Relaxed structures from a DFT study of the reaction O-La(iPrCp)2* + O3 → O-La(iPrCp)(iPrCpO3)* (oxidant's insertion; following O-H* + La(iPrCp)3 → O-La(iPrCp)2* + iPrCpH; the grafted La is bonded to two O and two OH of the surface) on α-cristobalite SiO2(101) with 4.9 single silanols per nm²

They can include metastable forms and reference structures, such as a clean host or a free molecule. Learned potentials proposed many of the starting structures, and made any amorphous part.

A slab (C16H37LaO67Si32), relaxed in r2SCAN+rVV10 with the first 40 atoms held:
153
Lattice="12.8567 0 0 -2.0524 12.6918 0 0 0 27.5" pbc="T T F"
H 7.08 2.814 6
H 3.353 5.987 6
H -0.375 9.16 6
H 8.755 12.333 6
H 1.73 0.184 6.474
H 10.859 3.357 6.474
H 7.132 6.53 6.474
H 3.405 9.703 6.474
O 5.86 1.102 7.332
O 2.133 4.275 7.332
O 11.262 7.448 7.332
O 7.535 10.621 7.332
Si 6.589 2.542 7.355
Si 2.862 5.715 7.355
Si -0.866 8.888 7.355
Si 8.264 12.061 7.355
Si 2.254 0.295 7.843
O 9.267 0.518 7.773
Si 11.383 3.467 7.843
O 5.539 3.691 7.773
Si 7.656 6.64 7.843
O 1.812 6.864 7.773
Si 3.929 9.813 7.843
O 10.941 10.037 7.773
O 0 2.816 7.898
O 9.129 5.989 7.898
O 5.402 9.162 7.898
O 1.675 12.335 7.898
Si 5.232 0.017 8.345
O 2.383 1.84 8.29
Si 1.505 3.19 8.345
O 11.512 5.013 8.29
Si 10.634 6.363 8.345
O 7.785 8.186 8.29
Si 6.907 9.536 8.345
O 4.058 11.358 8.29
O 7.806 2.577 8.414
O 4.078 5.75 8.414
O 0.351 8.923 8.414
O 9.481 12.096 8.414
Si 9.102 1.723 8.847
Si 5.378 4.892 8.848
Si 10.774 11.239 8.847
O 10.411 2.67 8.864
O 6.681 5.847 8.863
Si 1.653 8.068 8.856
O 2.955 9.021 8.861
O -0.774 12.186 8.867
O 5.268 0.622 9.844
O 1.531 3.79 9.842
O 10.681 6.987 9.835
O 6.979 10.123 9.846
O 8.859 1.183 10.344
O 5.178 4.303 10.334
O 10.501 10.677 10.336
O 1.469 7.526 10.366
O 9.233 5.251 11.175
Si 4.633 0.353 11.303
O 0.105 2.103 11.289
Si 0.896 3.518 11.297
Si 10.009 6.665 11.258
O 5.444 8.544 11.308
Si 6.262 9.93 11.272
O 1.743 11.656 11.251
O 5.331 11.204 11.537
O -0.128 4.724 11.637
O 8.948 7.84 11.611
O 3.619 1.565 11.654
Si 9.373 1.341 11.865
Si 5.672 4.536 11.858
Si 1.956 7.714 11.903
O -0.354 10.169 11.942
Si 11.034 10.812 11.854
O 10.839 0.671 11.982
O 7.14 3.888 12.071
O 3.418 7.088 12.133
O 5.802 6.098 12.213
O 9.543 2.895 12.313
Si 8.676 4.258 12.336
O -1.731 12.349 12.347
Si 12.362 1.053 12.375
O 2.056 3.524 12.421
O 11.133 6.636 12.424
Si 4.967 7.477 12.449
O 2.013 9.263 12.363
Si 1.146 10.627 12.354
O 5.758 0.31 12.458
O 7.411 9.872 12.452
Si 8.748 8.982 12.725
O 8.341 0.602 12.846
Si 3.413 2.708 12.776
O 4.636 3.759 12.818
Si -0.336 5.867 12.764
O 0.896 6.9 12.823
O 10.019 9.966 12.805
Si 5.075 12.196 12.816
O 8.828 5.028 13.778
O 1.163 11.29 13.829
O 12.489 1.658 13.875
O 5.223 8.013 13.935
H 8.407 11.986 13.932
H 1.15 12.248 13.941
H 12.225 2.571 14.023
O 3.274 1.913 14.187
H 9.695 4.977 14.195
O -0.538 5.165 14.225
H 8.41 7.3 14.152
O 8.442 8.269 14.178
O 5.04 11.361 14.16
H 0.278 5.078 14.738
H 4.691 6.662 14.768
O 2.925 5.926 14.929
H 3.172 2.445 14.981
C 8.314 11.768 14.986
O 2.32 4.857 15.204
O 4.378 5.779 15.157
La 6.219 9.775 15.215
H 9.835 10.169 15.296
H 2.769 10.259 15.32
H 8.786 0.513 15.626
C 9.054 10.788 15.705
C 7.437 12.432 15.89
H 3.363 12.443 16.24
H 1.61 12.232 16.273
H 0.587 9.975 16.351
C 2.706 10.38 16.408
H 3.788 7.653 16.497
H 1.561 8.535 16.66
C 2.55 11.869 16.69
C 4.361 8.444 16.95
C 1.471 9.602 16.873
H 10.327 8.617 17.041
C 3.96 9.819 17.013
C 8.686 10.864 17.045
C 7.664 11.898 17.148
C 5.591 8.289 17.613
H 8.757 8.168 17.715
C 4.947 10.491 17.737
H -1.489 10.902 17.659
H 6.121 7.358 17.76
H 2.536 12.063 17.766
C 9.676 8.724 17.911
H 1.32 9.72 17.949
H 4.937 11.541 17.985
C 5.957 9.552 18.118
H 7.208 12.213 18.075
C 9.383 10.198 18.189
C 10.681 10.958 18.506
H 10.483 12.011 18.71
H 10.181 8.265 18.763
H 6.797 9.756 18.761
H 8.742 10.268 19.076
H -1.682 10.522 19.377

A slab (C16H37LaO67Si32), relaxed in r2SCAN+rVV10 with the first 40 atoms held:
153
Lattice="12.8567 0 0 -2.0524 12.6918 0 0 0 27.5" pbc="T T F"
H 7.08 2.814 6
H 3.353 5.987 6
H -0.375 9.16 6
H 8.755 12.333 6
H 1.73 0.184 6.474
H 10.859 3.357 6.474
H 7.132 6.53 6.474
H 3.405 9.703 6.474
O 5.86 1.102 7.332
O 2.133 4.275 7.332
O 11.262 7.448 7.332
O 7.535 10.621 7.332
Si 6.589 2.542 7.355
Si 2.862 5.715 7.355
Si -0.866 8.888 7.355
Si 8.264 12.061 7.355
Si 2.254 0.294 7.843
O 9.266 0.518 7.774
Si 11.383 3.467 7.843
O 5.539 3.691 7.774
Si 7.656 6.64 7.843
O 1.812 6.864 7.774
Si 3.929 9.813 7.843
O 10.942 10.037 7.774
O 0 2.816 7.898
O 9.129 5.989 7.898
O 5.402 9.162 7.898
O 1.675 12.335 7.898
Si 5.232 0.017 8.345
O 2.383 1.84 8.29
Si 1.505 3.19 8.345
O 11.512 5.013 8.29
Si 10.634 6.363 8.345
O 7.785 8.186 8.29
Si 6.907 9.536 8.345
O 4.058 11.358 8.29
O 7.806 2.577 8.414
O 4.078 5.75 8.414
O 0.351 8.923 8.414
O 9.48 12.096 8.414
Si 9.1 1.721 8.845
Si 5.379 4.891 8.848
Si 1.65 8.065 8.85
O 10.41 2.668 8.865
O 6.678 5.851 8.865
O 2.956 9.016 8.864
Si 10.78 11.24 8.852
O -0.775 12.195 8.864
O 5.257 0.634 9.839
O 1.527 3.791 9.844
O 10.647 7.019 9.821
O 6.974 10.147 9.836
O 8.835 1.162 10.327
O 5.194 4.304 10.339
O 1.453 7.482 10.343
O 10.593 10.666 10.352
O 9.255 5.281 11.197
Si 4.617 0.383 11.301
O 0.116 2.142 11.342
Si 0.911 3.551 11.315
Si 9.998 6.714 11.26
O 5.454 8.553 11.256
Si 6.26 9.96 11.264
O 1.74 11.675 11.25
O 5.293 11.198 11.546
O 3.615 1.606 11.649
O -0.109 4.764 11.64
O 8.923 7.868 11.645
Si 9.364 1.333 11.841
O 10.834 0.666 11.923
Si 5.694 4.522 11.862
Si 1.937 7.688 11.874
Si 11.067 10.845 11.89
O 7.168 3.913 12.093
O 3.408 7.051 12.099
O -0.317 10.243 12.129
O 5.81 6.099 12.209
O 9.546 2.887 12.263
Si 8.716 4.265 12.349
Si 4.951 7.454 12.322
O 2.069 9.25 12.252
O -1.731 12.393 12.339
O 5.749 0.341 12.447
Si 12.331 1.079 12.376
O 2.08 3.572 12.427
O 11.161 6.748 12.381
O 7.403 9.911 12.436
Si 1.23 10.627 12.38
Si 8.741 9.034 12.742
O 8.338 0.591 12.828
Si 3.422 2.733 12.803
O 4.655 3.781 12.84
Si -0.368 5.902 12.76
O 0.887 6.92 12.832
O 10.02 10.004 12.802
Si 5.053 12.209 12.821
O 12.38 1.77 13.846
O 8.912 4.994 13.798
O 5.242 8.132 13.79
H 8.525 12.086 13.845
O 1.415 11.281 13.857
H 9.805 4.959 14.168
O -0.715 5.224 14.197
O 8.417 8.388 14.219
H 2.321 11.336 14.192
O 4.95 11.389 14.17
H 2.994 1.174 14.349
O 3.311 2.079 14.273
H 8.488 7.427 14.297
H -0.276 4.397 14.422
H 11.972 1.259 14.559
H 4.925 7.64 14.562
H 2.955 8.738 14.851
C 8.412 11.966 14.911
H 3.477 6.307 15.158
H 1.745 6.58 15.193
H 8.845 0.721 15.41
La 6.422 10.089 15.376
H 9.875 10.355 15.386
C 2.673 6.796 15.72
C 9.093 11.02 15.72
C 7.486 12.651 15.733
C 2.857 8.31 15.861
H 0.73 8.687 15.879
H 5.338 6.776 16.519
C 1.607 8.936 16.482
H 1.678 10.023 16.524
H 2.634 6.33 16.705
C 4.1 8.644 16.65
C 5.243 7.804 16.844
C 8.59 11.105 17.033
C 7.588 12.113 17.031
H 9.344 8.456 17.24
H 10.83 9.403 17.333
C 4.359 9.85 17.351
H 3.685 10.69 17.434
H 1.463 8.565 17.497
C 6.142 8.46 17.701
C 9.919 9.135 17.874
H 7.026 12.443 17.893
C 5.581 9.716 18.034
H 7.06 8.046 18.094
C 9.122 10.384 18.243
H 10.85 11.667 18.501
H 6.001 10.435 18.72
H 10.22 8.592 18.772
O 3.4 7.347 18.877
H 8.273 10.078 18.867
C 9.986 11.333 19.082
H 9.423 12.217 19.384
O 3.693 8.215 19.764
O 2.847 9.155 19.944
H 10.353 10.833 19.981

A slab (C16H37LaO64Si32), relaxed in r2SCAN+rVV10 with the first 40 atoms held:
150
Lattice="12.8567 0 0 -2.0524 12.6918 0 0 0 27.5" pbc="T T F"
H 7.08 2.814 6
H 3.353 5.987 6
H -0.375 9.16 6
H 8.755 12.333 6
H 1.73 0.184 6.474
H 10.859 3.357 6.474
H 7.132 6.53 6.474
H 3.405 9.703 6.474
O 5.86 1.102 7.332
O 2.133 4.275 7.332
O 11.262 7.448 7.332
O 7.535 10.621 7.332
Si 6.589 2.542 7.355
Si 2.862 5.715 7.355
Si -0.866 8.888 7.355
Si 8.264 12.061 7.355
Si 2.254 0.295 7.843
O 9.267 0.518 7.773
Si 11.383 3.467 7.843
O 5.539 3.691 7.773
Si 7.656 6.64 7.843
O 1.812 6.864 7.773
Si 3.929 9.813 7.843
O 10.941 10.037 7.773
O 0 2.816 7.898
O 9.129 5.989 7.898
O 5.402 9.162 7.898
O 1.675 12.335 7.898
Si 5.232 0.017 8.345
O 2.383 1.84 8.29
Si 1.505 3.19 8.345
O 11.512 5.013 8.29
Si 10.634 6.363 8.345
O 7.785 8.186 8.29
Si 6.907 9.536 8.345
O 4.058 11.358 8.29
O 7.806 2.577 8.414
O 4.078 5.75 8.414
O 0.351 8.923 8.414
O 9.481 12.096 8.414
Si 9.1 1.721 8.844
Si 5.379 4.891 8.849
Si 10.778 11.24 8.848
O 10.41 2.668 8.864
O 6.68 5.85 8.865
Si 1.649 8.066 8.853
O 2.956 9.014 8.865
O -0.775 12.192 8.865
O 5.277 0.625 9.843
O 1.528 3.783 9.846
O 10.658 7.013 9.822
O 6.978 10.151 9.835
O 8.834 1.162 10.327
O 5.193 4.312 10.344
O 10.56 10.663 10.34
O 1.44 7.5 10.353
O 9.289 5.248 11.191
O 5.483 8.507 11.213
O 1.765 11.631 11.207
Si 4.637 0.342 11.3
O 0.125 2.115 11.338
Si 0.92 3.524 11.318
Si 10.018 6.688 11.26
Si 6.27 9.925 11.261
O 8.929 7.827 11.646
O 5.292 11.146 11.575
O 3.629 1.558 11.655
O -0.098 4.734 11.658
Si 9.361 1.315 11.843
O 10.834 0.649 11.919
Si 5.695 4.512 11.87
Si 1.932 7.683 11.885
Si 11.054 10.823 11.87
O 7.176 3.914 12.084
O 3.407 7.048 12.076
O -0.326 10.213 12.055
O 5.796 6.083 12.25
O 9.544 2.864 12.283
Si 8.725 4.25 12.347
Si 4.949 7.45 12.31
O 2.052 9.238 12.304
Si 1.208 10.618 12.343
O -1.736 12.363 12.343
Si 12.332 1.055 12.371
O 2.096 3.533 12.423
O 11.181 6.731 12.38
O 7.416 9.872 12.431
O 5.748 0.274 12.469
Si 8.751 8.997 12.737
O 8.339 0.564 12.824
Si 3.436 2.692 12.8
O 4.67 3.738 12.838
Si -0.356 5.877 12.772
O 0.907 6.886 12.849
O 10.03 9.967 12.792
Si 5.068 12.164 12.849
O 5.211 8.193 13.744
O 12.384 1.748 13.842
O 8.92 4.993 13.791
O 1.302 11.344 13.796
H 8.444 12.151 13.867
H 9.815 4.959 14.159
O -0.718 5.197 14.205
O 8.438 8.35 14.217
H 2.182 11.43 14.184
O 5.008 11.365 14.211
H 2.971 1.14 14.328
O 3.317 2.036 14.271
H 8.499 7.387 14.287
H -0.309 4.348 14.408
H 11.972 1.235 14.553
H 4.889 7.781 14.569
C 8.396 11.979 14.931
H 2.947 9.644 15.075
H 9.952 10.419 15.25
La 6.48 10.012 15.387
H 8.79 0.626 15.576
H 2.15 7.367 15.66
H 0.836 8.537 15.669
C 9.155 11.025 15.653
C 7.483 12.578 15.831
H 4.409 6.942 16.078
C 2.761 9.415 16.135
C 1.766 8.253 16.168
H 1.182 10.879 16.351
C 4.789 7.831 16.572
H 2.796 11.534 16.651
C 4.08 9.043 16.763
C 2.157 10.657 16.785
H 10.45 8.821 16.938
C 8.717 11.024 16.993
C 7.676 11.981 17.094
H 1.535 7.975 17.199
C 5.988 7.875 17.326
H 6.706 7.073 17.418
H 8.848 8.284 17.449
C 4.856 9.832 17.645
C 9.731 8.846 17.761
H -1.491 11.079 17.777
H 2.025 10.5 17.859
C 6.02 9.106 18.001
H 4.592 10.813 18.014
H 7.141 12.227 18.002
C 9.377 10.287 18.126
H 10.182 8.328 18.609
C 10.631 11.041 18.585
H 6.784 9.434 18.689
H 10.39 12.066 18.868
H 8.679 10.27 18.971
H 11.093 10.543 19.441

A slab (C16H37LaO64Si32), relaxed in r2SCAN+rVV10 with the first 40 atoms held:
150
Lattice="12.8567 0 0 -2.0524 12.6918 0 0 0 27.5" pbc="T T F"
H 7.08 2.814 6
H 3.353 5.987 6
H -0.375 9.16 6
H 8.755 12.333 6
H 1.73 0.184 6.474
H 10.859 3.357 6.474
H 7.132 6.53 6.474
H 3.405 9.703 6.474
O 5.86 1.102 7.332
O 2.133 4.275 7.332
O 11.262 7.448 7.332
O 7.535 10.621 7.332
Si 6.589 2.542 7.355
Si 2.862 5.715 7.355
Si -0.866 8.888 7.355
Si 8.264 12.061 7.355
Si 2.254 0.294 7.843
O 9.266 0.518 7.774
Si 11.383 3.467 7.843
O 5.539 3.691 7.774
Si 7.656 6.64 7.843
O 1.812 6.864 7.774
Si 3.929 9.813 7.843
O 10.942 10.037 7.774
O 0 2.816 7.898
O 9.129 5.989 7.898
O 5.402 9.162 7.898
O 1.675 12.335 7.898
Si 5.232 0.017 8.345
O 2.383 1.84 8.29
Si 1.505 3.19 8.345
O 11.512 5.013 8.29
Si 10.634 6.363 8.345
O 7.785 8.186 8.29
Si 6.907 9.536 8.345
O 4.058 11.358 8.29
O 7.806 2.577 8.414
O 4.078 5.75 8.414
O 0.351 8.923 8.414
O 9.48 12.096 8.414
Si 9.1 1.721 8.844
Si 5.379 4.891 8.849
Si 1.65 8.065 8.85
O 10.41 2.668 8.865
O 6.678 5.851 8.865
O 2.955 9.016 8.865
Si 10.781 11.24 8.853
O -0.776 12.195 8.864
O 5.254 0.636 9.837
O 1.529 3.79 9.844
O 10.647 7.019 9.821
O 6.972 10.153 9.834
O 8.832 1.16 10.325
O 5.194 4.306 10.341
O 1.452 7.478 10.342
O 10.6 10.667 10.355
O 9.258 5.28 11.199
O 5.457 8.546 11.241
Si 4.615 0.386 11.299
O 0.115 2.144 11.343
Si 0.912 3.551 11.314
Si 9.999 6.715 11.262
Si 6.258 9.958 11.262
O 1.736 11.679 11.254
O 3.613 1.609 11.649
O -0.108 4.765 11.635
O 8.925 7.868 11.649
O 5.285 11.189 11.553
Si 9.361 1.328 11.84
O 10.832 0.663 11.92
Si 5.694 4.524 11.864
Si 1.938 7.687 11.871
Si 11.067 10.848 11.895
O 7.167 3.915 12.096
O 3.409 7.052 12.096
O -0.317 10.25 12.147
O 5.81 6.1 12.214
O 2.068 9.249 12.243
O 9.544 2.883 12.261
Si 8.717 4.263 12.348
Si 4.953 7.457 12.316
O -1.732 12.397 12.341
O 5.749 0.347 12.443
Si 12.326 1.081 12.375
O 2.078 3.575 12.429
O 11.163 6.748 12.382
O 7.402 9.909 12.431
Si 1.234 10.628 12.384
Si 8.738 9.035 12.746
O 8.337 0.585 12.825
Si 3.42 2.735 12.803
O 4.654 3.782 12.841
Si -0.366 5.901 12.757
O 0.889 6.92 12.833
O 10.017 10.007 12.803
Si 5.047 12.207 12.824
O 12.365 1.775 13.845
O 8.918 4.988 13.799
O 5.247 8.151 13.774
H 8.553 12.043 13.845
O 1.444 11.272 13.864
H 9.814 4.962 14.162
O -0.705 5.212 14.192
O 8.418 8.388 14.222
H 2.359 11.325 14.176
O 4.928 11.399 14.177
H 3.036 1.156 14.337
O 3.301 2.078 14.272
H 8.474 7.425 14.29
H -0.303 4.357 14.381
H 11.948 1.262 14.553
H 4.911 7.693 14.559
H 2.878 8.631 14.791
C 8.421 11.944 14.911
H 3.588 6.235 15.079
H 1.842 6.389 15.135
H 8.864 0.726 15.355
La 6.389 10.085 15.399
H 9.852 10.322 15.438
C 2.76 6.669 15.651
C 9.076 11.005 15.748
C 7.49 12.655 15.705
C 2.843 8.191 15.798
H 0.691 8.406 15.87
H 5.362 6.78 16.531
C 1.562 8.713 16.453
H 1.554 9.801 16.512
H 2.768 6.193 16.634
C 4.072 8.605 16.58
C 5.212 7.804 16.848
C 7.563 12.139 17.013
C 8.55 11.119 17.051
H 9.255 8.466 17.312
C 4.258 9.824 17.277
H 3.565 10.653 17.297
H 10.756 9.386 17.436
H 1.461 8.315 17.465
C 6.071 8.51 17.724
H 6.988 12.489 17.86
C 9.826 9.142 17.954
C 5.47 9.753 18
H 6.991 8.134 18.147
C 9.041 10.409 18.283
H 10.788 11.661 18.571
H 5.851 10.511 18.666
H 10.089 8.604 18.867
H 8.171 10.128 18.89
C 9.901 11.355 19.131
H 9.347 12.256 19.4
H 10.229 10.865 20.051

A slab (C16H37LaO67Si32), relaxed in r2SCAN+rVV10 with the first 40 atoms held:
153
Lattice="12.8567 0 0 -2.0524 12.6918 0 0 0 27.5" pbc="T T F"
H 7.08 2.814 6
H 3.353 5.987 6
H -0.375 9.16 6
H 8.755 12.333 6
H 1.73 0.184 6.474
H 10.859 3.357 6.474
H 7.132 6.53 6.474
H 3.405 9.703 6.474
O 5.86 1.102 7.332
O 2.133 4.275 7.332
O 11.262 7.448 7.332
O 7.535 10.621 7.332
Si 6.589 2.542 7.355
Si 2.862 5.715 7.355
Si -0.866 8.888 7.355
Si 8.264 12.061 7.355
Si 2.254 0.295 7.843
O 9.267 0.518 7.773
Si 11.383 3.467 7.843
O 5.539 3.691 7.773
Si 7.656 6.64 7.843
O 1.812 6.864 7.773
Si 3.929 9.813 7.843
O 10.941 10.037 7.773
O 0 2.816 7.898
O 9.129 5.989 7.898
O 5.402 9.162 7.898
O 1.675 12.335 7.898
Si 5.232 0.017 8.345
O 2.383 1.84 8.29
Si 1.505 3.19 8.345
O 11.512 5.013 8.29
Si 10.634 6.363 8.345
O 7.785 8.186 8.29
Si 6.907 9.536 8.345
O 4.058 11.358 8.29
O 7.806 2.577 8.414
O 4.078 5.75 8.414
O 0.351 8.923 8.414
O 9.481 12.096 8.414
Si 9.102 1.722 8.85
O 10.41 2.67 8.864
Si 5.378 4.893 8.85
O 6.682 5.846 8.862
Si 1.65 8.064 8.852
O 2.952 9.02 8.862
Si 10.782 11.241 8.85
O -0.775 12.196 8.865
O 5.238 0.634 9.839
O 1.511 3.786 9.847
O 10.674 7.01 9.82
O 6.973 10.145 9.836
O 8.864 1.178 10.346
O 5.181 4.322 10.345
O 1.443 7.485 10.344
O 10.596 10.682 10.358
O 9.229 5.3 11.196
Si 9.99 6.725 11.242
O 5.396 8.551 11.219
Si 6.202 9.945 11.234
Si 4.574 0.399 11.291
O 0.057 2.169 11.347
Si 0.876 3.569 11.312
O 1.675 11.702 11.255
O 8.923 7.911 11.549
O 5.273 11.223 11.495
O 3.594 1.639 11.637
O -0.135 4.793 11.628
Si 9.332 1.355 11.883
Si 5.656 4.582 11.871
Si 1.932 7.698 11.875
Si 11.038 10.87 11.902
O 10.796 0.691 12.054
O 7.125 3.95 12.112
O 3.388 7.064 12.116
O 5.788 6.145 12.226
O 2.034 9.269 12.241
O -0.357 10.262 12.187
O 9.493 2.915 12.305
O 5.702 0.341 12.441
Si 12.313 1.11 12.408
O 2.035 3.579 12.434
Si 8.671 4.301 12.354
O 11.125 6.766 12.391
Si 4.926 7.518 12.411
O 7.347 9.907 12.43
Si 1.2 10.642 12.389
O -1.759 12.418 12.356
Si 8.708 9.04 12.671
O 8.285 0.602 12.839
Si 3.395 2.762 12.795
O 4.61 3.828 12.84
Si -0.391 5.926 12.756
O 0.86 6.944 12.833
O 9.958 10.042 12.794
Si 5.012 12.209 12.781
O 8.861 5.074 13.789
O 5.185 8.168 13.83
O 12.443 1.823 13.868
O 1.422 11.293 13.868
H 8.446 7.332 14.097
O 8.391 8.301 14.109
O 4.895 11.346 14.104
H 2.345 11.396 14.139
H 9.742 5.019 14.184
O -0.729 5.229 14.189
H 3.033 1.168 14.32
O 3.288 2.093 14.262
H -0.312 4.38 14.372
H 8.795 11.984 14.469
H 12.114 1.339 14.632
H 6.528 5.565 14.957
H 4.194 6.037 14.963
La 6.256 9.777 15.048
H 2.159 7.322 15.096
H 10.161 9.36 15.243
H -1.706 11.615 15.203
H 3.41 9.516 15.397
C 8.329 11.684 15.4
H 8.641 0.374 15.534
C 6.108 5.659 15.958
C 4.609 5.979 15.971
H -0.625 10.464 15.979
C 7.17 12.264 15.965
C -1.59 10.967 16.075
C 2.002 7.31 16.176
C 10.127 9.945 16.164
C 8.797 10.653 16.267
H 7.668 7.238 16.366
H 1.071 7.843 16.378
H 4.069 5.185 16.496
H 1.866 6.274 16.489
C 3.256 9.453 16.479
O 6.46 4.465 16.636
C 4.481 7.279 16.706
H 2.328 9.984 16.697
C 6.79 6.772 16.828
C 3.161 7.984 16.906
H 4.053 9.99 17.008
H -1.567 11.599 16.967
C 6.872 11.562 17.145
C 5.671 7.703 17.17
H 11.32 8.47 17.199
C 10.366 8.985 17.325
C 7.871 10.569 17.329
H 9.587 8.222 17.396
H 5.823 8.557 17.825
H 6.058 11.778 17.824
O 7.334 6.051 17.939
O 6.453 4.904 18.008
H 2.955 7.959 17.984
H 7.956 9.912 18.183
H 10.396 9.519 18.277

A slab (C16H37LaO67Si32), relaxed in r2SCAN+rVV10 with the first 40 atoms held:
153
Lattice="12.8567 0 0 -2.0524 12.6918 0 0 0 27.5" pbc="T T F"
H 7.08 2.814 6
H 3.353 5.987 6
H -0.375 9.16 6
H 8.755 12.333 6
H 1.73 0.184 6.474
H 10.859 3.357 6.474
H 7.132 6.53 6.474
H 3.405 9.703 6.474
O 5.86 1.102 7.332
O 2.133 4.275 7.332
O 11.262 7.448 7.332
O 7.535 10.621 7.332
Si 6.589 2.542 7.355
Si 2.862 5.715 7.355
Si -0.866 8.888 7.355
Si 8.264 12.061 7.355
Si 2.254 0.295 7.843
O 9.267 0.518 7.773
Si 11.383 3.467 7.843
O 5.539 3.691 7.773
Si 7.656 6.64 7.843
O 1.812 6.864 7.773
Si 3.929 9.813 7.843
O 10.941 10.037 7.773
O 0 2.816 7.898
O 9.129 5.989 7.898
O 5.402 9.162 7.898
O 1.675 12.335 7.898
Si 5.232 0.017 8.345
O 2.383 1.84 8.29
Si 1.505 3.19 8.345
O 11.512 5.013 8.29
Si 10.634 6.363 8.345
O 7.785 8.186 8.29
Si 6.907 9.536 8.345
O 4.058 11.358 8.29
O 7.806 2.577 8.414
O 4.078 5.75 8.414
O 0.351 8.923 8.414
O 9.481 12.096 8.414
Si 9.102 1.722 8.849
Si 5.378 4.892 8.849
O 10.41 2.671 8.864
O 6.681 5.847 8.862
Si 1.649 8.065 8.851
O 2.952 9.019 8.862
Si 10.781 11.24 8.85
O -0.775 12.195 8.865
O 5.243 0.641 9.835
O 1.511 3.785 9.847
O 10.665 7.014 9.82
O 6.979 10.153 9.834
O 8.871 1.17 10.343
O 5.188 4.299 10.335
O 1.437 7.491 10.346
O 10.59 10.679 10.357
O 9.238 5.308 11.21
O 5.413 8.557 11.21
Si 6.219 9.951 11.239
O 1.685 11.702 11.24
Si 4.575 0.403 11.284
O 0.051 2.174 11.35
Si 0.879 3.569 11.313
Si 9.996 6.735 11.252
O 5.283 11.223 11.509
O 3.591 1.639 11.629
O -0.124 4.799 11.633
O 8.933 7.917 11.581
Si 9.341 1.355 11.878
Si 5.671 4.567 11.858
Si 1.943 7.702 11.871
Si 11.042 10.868 11.898
O 10.8 0.682 12.063
O 7.139 3.936 12.107
O 3.402 7.066 12.086
O 5.804 6.135 12.178
O 2.044 9.272 12.244
O -0.35 10.257 12.168
O 9.513 2.914 12.289
O -1.744 12.418 12.346
O 5.702 0.346 12.436
Si 12.319 1.104 12.407
O 2.04 3.577 12.434
Si 8.683 4.297 12.358
O 11.146 6.776 12.388
Si 4.946 7.503 12.381
O 7.356 9.913 12.44
Si 1.204 10.645 12.373
Si 8.715 9.049 12.703
O 8.285 0.615 12.837
Si 3.403 2.762 12.79
O 4.621 3.825 12.833
Si -0.374 5.934 12.758
O 0.886 6.944 12.844
O 9.972 10.049 12.809
Si 5.014 12.222 12.783
O 8.877 5.044 13.803
O 5.203 8.124 13.812
O 1.412 11.309 13.85
O 12.461 1.812 13.869
O 4.881 11.376 14.117
H 2.332 11.469 14.103
H 9.773 5.02 14.166
O -0.715 5.243 14.195
H 8.443 7.365 14.152
O 8.41 8.333 14.151
H 2.982 1.193 14.322
O 3.311 2.093 14.257
H -0.285 4.403 14.39
H 12.189 1.309 14.642
H 3.263 6.596 14.711
H 9.652 0.145 15.047
H 2.753 9.247 14.995
La 6.151 9.756 15.073
H 9.381 10.826 15.12
H 5.247 5.416 15.333
H 0.94 7.711 15.62
C 3.42 6.571 15.792
C 8.565 10.974 15.814
C 7.646 12.051 15.789
H 10.61 9.073 15.891
H 0.495 9.383 15.956
C 2.621 9.037 16.069
C 4.682 5.793 16.185
H 2.545 6.088 16.237
C 1.169 8.575 16.244
C 3.597 7.945 16.368
H 2.15 11.08 16.583
H 8.541 8.029 16.708
H 3.869 10.75 16.678
H 6.558 6.847 16.841
C 8.258 10.139 16.919
C 2.879 10.316 16.858
C 6.761 11.889 16.868
O 4.441 4.67 17.018
C 10.45 8.91 16.958
C 5.501 6.753 17.116
C 4.719 8.03 17.106
H 5.946 12.551 17.124
H 10.939 7.971 17.228
H 0.968 8.314 17.286
C 8.962 8.858 17.302
H 10.939 9.721 17.504
C 7.136 10.715 17.565
H 5.006 8.878 17.72
H 2.788 10.135 17.931
O 4.304 5.297 18.309
O 5.525 6.073 18.373
H 6.678 10.357 18.476
C 8.749 8.502 18.771
H 9.27 7.576 19.018
H 7.694 8.358 19.009
H 9.134 9.295 19.417
